MACE-MPA-0 (machine-learned potential) predicts that ZrTa<sub>3</sub>AlC<sub>5</sub> (space group No. 160) (-2.25% uniaxial strain along [0001]) has an E(ε) − E(0) of 8.170 meV atom⁻¹ and a tension-positive uniaxial stress of -10.16 GPa.
rev-vdW-DF2 gives W2Se3Te (space group P3m1) (-3% uniaxial strain along [11-20], other dimensions held) an E(ε) − E(0) of 11.96 meV atom⁻¹ and a tension-positive uniaxial stress of -6.052 GPa.
PET-OMat-S (machine-learned potential) predicts that BiSb (space group R3m) (+4.5% biaxial strain in the (11-20) plane, other dimensions held) has an E(ε) − E(0) of 27.61 meV atom⁻¹ and an average of the two in-plane principal stresses (tension taken as positive) of 2.082 GPa.
PET-MAD-S 1.6 (machine-learned potential) predicts that Cu<sub>3</sub>CoNi<sub>2</sub>P<sub>3</sub> (space group No. 38) (-1% biaxial strain in the (010) plane) has an E(ε) − E(0) of 1.547 meV atom⁻¹ and an average of the two in-plane principal stresses (tension taken as positive) of -2.208 GPa.
GFN1-xTB (tight binding) predicts that Ti<sub>3</sub>CN<sub>2</sub> (space group No. 164) (+1.5% biaxial strain in the (0001) plane, other dimensions held) has an E(ε) − E(0) of 7.722 meV atom⁻¹ and an average of the two in-plane principal stresses (tension taken as positive) of 8.016 GPa.
PBE gives Al3SbAs2 (space group P3m1) (+4.5% shear strain between [11-20] and [1-100]) an E(ε) − E(0) of 6.175 meV atom⁻¹ and a shear stress τ of 1.708 GPa.
SevenNet-l3i5 (machine-learned potential) gives In<sub>2</sub>GaAlSe<sub>6</sub> (space group No. 146) (+2.25% uniaxial strain along [0001]) an E(ε) − E(0) of 2.669 meV atom⁻¹ and a tension-positive uniaxial stress of 1.577 GPa.
PBE gives InGaAl2O6 (space group Cm) (-3% uniaxial strain along [100], other dimensions held) an E(ε) − E(0) of 5.395 meV atom⁻¹ and a tension-positive uniaxial stress of -4.772 GPa.
GFN1-xTB (tight binding) predicts that Ti4CN3 (space group C2/m) (+0.8% uniaxial strain along [100]) has an E(ε) − E(0) of 0.692 meV atom⁻¹ and a tension-positive uniaxial stress of 2.339 GPa.
MACE-MPA-0 (machine-learned potential) gives HfTa2NbO8 (space group Imm2) (-0.8% biaxial strain in the (100) plane) an E(ε) − E(0) of 2.482 meV atom⁻¹ and an average of the two in-plane principal stresses (tension taken as positive) of -4.086 GPa.
PBE+D3(BJ) predicts that 2H-tin(IV) sulfide (+1.6% biaxial strain in the (0001) plane) has an E(ε) − E(0) of 4.935 meV atom⁻¹ and an average of the two in-plane principal stresses (tension taken as positive) of 2.197 GPa.
PET-OMat-S (machine-learned potential) predicts that In<sub>7</sub>GaAs<sub>6</sub>Sb<sub>2</sub> (space group No. 6) (+1.6% biaxial strain in the (100) plane, other dimensions held) has an E(ε) − E(0) of 5.161 meV atom⁻¹ and an average of the two in-plane principal stresses (tension taken as positive) of 1.632 GPa.
rigid-ion Morse (force field) gives ordered Mg<sub>0.5</sub>Zn<sub>0.5</sub>O (space group No. 31) (+1.6% biaxial strain in the (001) plane) an E(ε) − E(0) of 2.319 meV atom⁻¹ and an average of the two in-plane principal stresses (tension taken as positive) of 1.731 GPa.
MACE-MPA-0 (machine-learned potential) gives PtSn4 (space group Ccce) (+1% biaxial strain in the (001) plane) an E(ε) − E(0) of 1.537 meV atom⁻¹ and an average of the two in-plane principal stresses (tension taken as positive) of 0.984 GPa.
SevenNet-l3i5+D3(BJ) (machine-learned potential) gives InGa<sub>2</sub>AsSb<sub>2</sub> (space group No. 119) (+1% uniaxial strain along [100], other dimensions held) an E(ε) − E(0) of 0.639 meV atom⁻¹ and a tension-positive uniaxial stress of 0.710 GPa.
LDA predicts that Ba2BiTaO6 (space group I4/m) (+2.4% uniaxial strain along [001], other dimensions held) has an E(ε) − E(0) of 7.651 meV atom⁻¹ and a tension-positive uniaxial stress of 6.505 GPa.
PET-OMat-S+D3(BJ) (machine-learned potential) predicts that ordered W<sub>0.5</sub>Mo<sub>0.5</sub>S<sub>2</sub> (space group No. 187) (-1% biaxial strain in the (0001) plane) has an E(ε) − E(0) of 3.014 meV atom⁻¹ and an average of the two in-plane principal stresses (tension taken as positive) of -2.811 GPa.
MACE-MPA-0 (machine-learned potential) predicts that TaW<sub>3</sub>Si<sub>8</sub> (space group No. 139) (+1% uniaxial strain along [001]) has an E(ε) − E(0) of 2.503 meV atom⁻¹ and a tension-positive uniaxial stress of 5.841 GPa.
LDA gives ordered HfS<sub>0.25</sub>Se<sub>1.75</sub> (space group No. 156) (-1% biaxial strain in the (0001) plane) an E(ε) − E(0) of 2.321 meV atom⁻¹ and an average of the two in-plane principal stresses (tension taken as positive) of -1.382 GPa.
SevenNet-l3i5 (machine-learned potential) predicts that WTi<sub>2</sub>VSi<sub>4</sub> (space group No. 25) (-2.25% biaxial strain in the (001) plane) (remark: doubtful: it relaxed to a cell whose proportions differ from the given one's by over 8%) has an E(ε) − E(0) of 13.05 meV atom⁻¹ and an average of the two in-plane principal stresses (tension taken as positive) of -6.413 GPa.
PBEsol gives ordered W<sub>0.5</sub>Mo<sub>0.5</sub> (space group No. 65) (-1.5% biaxial strain in the (001) plane) (remark: doubtful) an E(ε) − E(0) of 11.73 meV atom⁻¹.
PET-OMAD-S (machine-learned potential) predicts that Hf<sub>2</sub>TiMoN<sub>4</sub> (space group No. 160) (+1.5% biaxial strain in the (11-20) plane) has an E(ε) − E(0) of 5.570 meV atom⁻¹ and an average of the two in-plane principal stresses (tension taken as positive) of 5.653 GPa.
LDA gives CaMgFeH6 (space group F-43m) (+0.75% biaxial strain in the (110) plane) an E(ε) − E(0) of 0.372 meV atom⁻¹ and an average of the two in-plane principal stresses (tension taken as positive) of 1.209 GPa.
PET-OMAD-S (machine-learned potential) gives KNbO3 (space group P4mm) (-1.5% uniaxial strain along [110]) an E(ε) − E(0) of 2.205 meV atom⁻¹ and a tension-positive uniaxial stress of -3.637 GPa.